## Ti3FeAl3Si2 (P31m), neutral Si vacancy, 27-atom cell
HSEsol results
mean density of states in a window of roughly ±0.4 eV centred on E_F: 0.494 states/eV per atom

## Cu4PdTa (F-43m), Ag_Pd, substituted fraction x = 1/4
r2SCAN+SOC results
mean density of states in a window of roughly ±0.4 eV centred on E_F: 0.431 states/eV per atom

## TiMg7H16 (Fm-3m)
LDA results
mean density of states in a window of roughly ±0.4 eV centred on E_F: 0.168 states/eV per atom
maximum site-projected spin moment: 0.652 Bohr magnetons

## PdTa3 (Pm-3n), neutral C_i, 32-site supercell
HSE06 results
mean density of states in a window of roughly ±0.4 eV centred on E_F: 0.696 states/eV per atom

## Al3Cu2PtZr3 (P31m), neutral V_Zr, 27-site supercell
LDA results
mean density of states in a window of roughly ±0.4 eV centred on E_F: 0.665 states/eV per atom

## Ga2Au2Sr (Cmme)
r2SCAN results
mean density of states in a window of roughly ±0.4 eV centred on E_F: 0.413 states/eV per atom

## A15 RhCr3 (Pm-3n), Hf_Rh, 25% Hf-doped
HSE06 results
mean density of states in a window of roughly ±0.4 eV centred on E_F: 0.837 states/eV per atom

## In4PtIrSc2 (Amm2), neutral V_In (12-fold site), 24-site supercell
PBEsol results
mean density of states in a window of roughly ±0.4 eV centred on E_F: 0.534 states/eV per atom

## Au3LiNa2 (P6_3/mmc), Ag_Na, substituted fraction x = 1/12
optB88-vdW results
mean density of states in a window of roughly ±0.4 eV centred on E_F: 0.246 states/eV per atom

## Sn2GeSi (P6_3mc), Bi_Sn (next to 1 Ge and 3 Sn), substituted fraction x = 1/16
optB86b-vdW results
mean density of states in a window of roughly ±0.4 eV centred on E_F: 0.280 states/eV per atom

## Pt5S2Se6Te2 (Cm), neutral Te vacancy (site 1 of 2), 30-atom cell
r2SCAN+D3(BJ) results
mean density of states in a window of roughly ±0.4 eV centred on E_F: 0.298 states/eV per atom

## Pt2Se3Te (Pm), neutral Se vacancy (site 3 of 3), 24-atom cell
rVV10 results
mean density of states in a window of roughly ±0.4 eV centred on E_F: 0.397 states/eV per atom

## GaPtSc (Pnma), Ta_Sc, substituted fraction x = 1/8
WC results
mean density of states in a window of roughly ±0.4 eV centred on E_F: 0.521 states/eV per atom

## 211 MAX phase AlNb2C
BLYP results
mean density of states in a window of roughly ±0.4 eV centred on E_F: 0.376 states/eV per atom

## oP10-CrB4
PBEsol results
mean density of states in a window of roughly ±0.4 eV centred on E_F: 0.116 states/eV per atom
G_Hill: 274.1 GPa
Young's modulus (Voigt–Reuss–Hill average): 622.4 GPa
Poisson's ratio (Hill): 0.135
aggregate compressional wave velocity V_P: 12.17 km/s
transverse sound velocity v_t of the polycrystalline aggregate: 7.904 km/s

## AlCa2O4 (I4/mmm), Zn_Al, substituted fraction x = 1/5
r2SCAN+SOC results
mean density of states in a window of roughly ±0.4 eV centred on E_F: 0.554 states/eV per atom

## ZrHfS3Te (P-3m1), neutral S_Hf, 36-site supercell
rev-vdW-DF2 results
mean density of states in a window of roughly ±0.4 eV centred on E_F: 0.297 states/eV per atom

## PdRu3Sc4 (P4/mmm), Ag_Pd, substituted fraction x = 1/4
r2SCAN results
mean density of states in a window of roughly ±0.4 eV centred on E_F: 0.496 states/eV per atom

## C15 Cr2Ti, Cd_Cr, substituted fraction x = 1/16
SOGGA11 results
mean density of states in a window of roughly ±0.4 eV centred on E_F: 0.875 states/eV per atom

## W2NbTaC3 (R3m), Si_C (site 3 of 3), substituted fraction x = 1/12
HSE06 results
mean density of states in a window of roughly ±0.4 eV centred on E_F: 0.345 states/eV per atom

## PbSr2Ge2 (Cmmm), neutral Ge_Pb, 30-site supercell
r2SCAN+rVV10 results
mean density of states in a window of roughly ±0.4 eV centred on E_F: 0.348 states/eV per atom

## Al2TaTi5C4 (P-3m1), neutral Al_Ti (site 2 of 3), 48-site supercell
N12 results
mean density of states in a window of roughly ±0.4 eV centred on E_F: 0.377 states/eV per atom

## ZnPt9Hf2 (P4/mmm)
PBEsol results
mean density of states in a window of roughly ±0.4 eV centred on E_F: 0.504 states/eV per atom

## Heusler MnCo2Si (Fm-3m), In substituting for Mn, 1 in 8
HSE06 results
mean density of states in a window of roughly ±0.4 eV centred on E_F: 0.279 states/eV per atom
spin polarization P close to the Fermi level: 11.27 %
M_tot per cell: 39.42 Bohr magnetons
maximum site-projected spin moment: 3.552 Bohr magnetons

## BaIr (P63/mmc), Pd substituting for Ir (site 1 of 2), 1 in 16
PBEsol results
mean density of states in a window of roughly ±0.4 eV centred on E_F: 1.112 states/eV per atom

## InRu3Zr2 (P4/mmm)
PBEsol results
mean density of states in a window of roughly ±0.4 eV centred on E_F: 0.429 states/eV per atom

## VNbC (P3m1), S_C (next to 6 V), substituted fraction x = 1/12
rev-vdW-DF2 results
mean density of states in a window of roughly ±0.4 eV centred on E_F: 0.623 states/eV per atom

## Al7Cu2Sc3 (C2/m), neutral V_Sc (16-fold site), 36-site supercell
r2SCAN-L results
mean density of states in a window of roughly ±0.4 eV centred on E_F: 0.413 states/eV per atom

## IrV2Ti (F-43m)
r2SCAN+D3(BJ) results
mean density of states in a window of roughly ±0.4 eV centred on E_F: 0.798 states/eV per atom

## Rh2MoW (Pmm2)
r2SCAN+SOC results
mean density of states in a window of roughly ±0.4 eV centred on E_F: 0.754 states/eV per atom

## FeV3Nb2 (R-3m), Os_Fe, substituted fraction x = 1/4
HSEsol results
mean density of states in a window of roughly ±0.4 eV centred on E_F: 0.543 states/eV per atom

## Pt5Se6Te4 (P3m1), S_Se (site 4 of 6), substituted fraction x = 1/18
rVV10 results
mean density of states in a window of roughly ±0.4 eV centred on E_F: 0.359 states/eV per atom